{"formula": "CdZnSe2", "sg": "P63mc", "xc": "hybrid DFT (HSE06)", "remark": "doubtful: it includes the strain energy of another functional's geometry", "formation energy from the elements [eV atom⁻¹]": -0.78}
{"formula": "BaBiO3", "sg": "P-1", "xc": "DFT (LDA)", "remark": "doubtful: it includes the strain energy of another functional's geometry", "formation energy from the elements [eV atom⁻¹]": -2.20}
{"formula": "ordered MoS0.5Se1.5", "sg": "P-1", "xc": "rVV10", "formation energy from the elements [eV atom⁻¹]": -0.58}
{"formula": "ordered Zn2PdGa0.5Al0.5", "sg": "P-6m2", "xc": "hybrid DFT (HSE06)", "remark": "doubtful: it includes the strain energy of another functional's geometry", "formation energy from the elements [eV atom⁻¹]": -0.47}
{"formula": "Pb3SnO", "sg": "Pm-3m", "xc": "DFT (PBEsol)", "formation energy from the elements [eV atom⁻¹]": -0.34}
{"formula": "Zn4S2SeTe", "sg": "Pm", "xc": "DFT (LDA)", "formation energy from the elements [eV atom⁻¹]": -0.71}
{"formula": "ordered Hg0.75Zn0.25Se0.25S0.5Te0.25", "sg": "Cm", "xc": "r²SCAN+D3(BJ)-ATM", "formation energy from the elements [eV atom⁻¹]": -0.36}
{"formula": "CuGeSb", "sg": "P213", "xc": "DFT (r2SCAN)", "formation energy from the elements [eV atom⁻¹]": 0.22}
{"formula": "RbNaTeBr6", "sg": "P312", "xc": "PET-MAD-S 1.6 (machine-learned potential)", "formation energy from the elements [eV atom⁻¹]": -1.22}
{"formula": "ordered Na0.5Li0.5SnCl3", "sg": "R3", "xc": "hybrid DFT (HSE06)", "formation energy from the elements [eV atom⁻¹]": -1.40}
{"formula": "BaAg2Zn", "sg": "R-3m", "xc": "MACE-MPA-0 (machine-learned potential)", "formation energy from the elements [eV atom⁻¹]": -0.22}
{"formula": "CaSiAs2", "sg": "I-42d", "xc": "TPSS", "formation energy from the elements [eV atom⁻¹]": -0.62}
{"formula": "AlPbO3", "sg": "P-31m", "xc": "DFT (r2SCAN)", "formation energy from the elements [eV atom⁻¹]": -2.05}
{"formula": "TaWNiCu", "sg": "Pmmm", "xc": "mBEEF", "formation energy from the elements [eV atom⁻¹]": 0.09}
{"formula": "γ-Ca2SiO4", "sg": "Pnma", "xc": "r²SCAN+D3(BJ)-ATM", "formation energy from the elements [eV atom⁻¹]": -3.37, "measured": "formation enthalpy = -546.2 kcal/mol (γ, 298 K)"}
{"formula": "Ta2WGe6", "sg": "C222", "xc": "hybrid DFT (HSE06)", "formation energy from the elements [eV atom⁻¹]": -0.14}
{"formula": "Ti4ZrRh", "sg": "P4/mmm", "xc": "PBEsol+SOC", "remark": "doubtful: it includes the strain energy of another functional's geometry", "formation energy from the elements [eV atom⁻¹]": -0.27}
{"formula": "AgPbSeF", "sg": "P4/nmm", "xc": "N12", "formation energy from the elements [eV atom⁻¹]": -1.04}
{"formula": "L10 PtPd", "xc": "hybrid DFT (HSE06)", "formation energy from the elements [eV atom⁻¹]": 0.01}
{"formula": "NaZnP", "sg": "P63/mmc", "xc": "DFT (r2SCAN)", "formation energy from the elements [eV atom⁻¹]": -0.55}
{"formula": "Rb2In2As2O", "sg": "C2/m", "xc": "DFT (r2SCAN)", "formation energy from the elements [eV atom⁻¹]": -0.92}
{"formula": "YMn2Ga2", "sg": "I4/mmm", "xc": "DFT (r2SCAN)", "remark": "not the ground state", "formation energy from the elements [eV atom⁻¹]": -0.45}
{"formula": "ordered In0.25Ga0.5Al0.25", "sg": "Pmmm", "xc": "optB88-vdW", "remark": "doubtful: it includes the strain energy of another functional's geometry", "formation energy from the elements [eV atom⁻¹]": 0.07}
{"formula": "LaInSe2", "sg": "Amm2", "xc": "DFT (r2SCAN)", "formation energy from the elements [eV atom⁻¹]": -1.60}
{"formula": "Na3SeO4F", "sg": "P-43m", "xc": "MS2", "remark": "doubtful: it includes the strain energy of another functional's geometry", "formation energy from the elements [eV atom⁻¹]": -1.64}
{"formula": "In5GaP5As", "sg": "P3m1", "xc": "r²SCAN+SOC", "formation energy from the elements [eV atom⁻¹]": -0.38}
{"formula": "KHSe", "sg": "Ama2", "xc": "DFT (PBEsol)", "formation energy from the elements [eV atom⁻¹]": -0.64, "measured": "KHSe (R-3m): formation enthalpy = -35.9 kcal/mol (298 K)"}
{"formula": "C15 NbCr2", "xc": "r²SCAN+rVV10", "formation energy from the elements [eV atom⁻¹]": 0.14, "measured": "formation enthalpy = -5 kcal/mol (298 K)"}
{"formula": "SrCaAuCu", "sg": "Amm2", "xc": "DFT (PBEsol)", "formation energy from the elements [eV atom⁻¹]": -0.41}
{"formula": "Ti2Cd", "sg": "I4/mmm", "xc": "LDA+SOC", "formation energy from the elements [eV atom⁻¹]": -0.12}
{"formula": "KB3S5", "sg": "P1", "xc": "DFT (LDA)", "remark": "doubtful: it includes the strain energy of another functional's geometry", "formation energy from the elements [eV atom⁻¹]": -0.71}
{"formula": "Sc2NbZn", "sg": "P4/mmm", "xc": "DFT (r2SCAN)", "formation energy from the elements [eV atom⁻¹]": -0.12}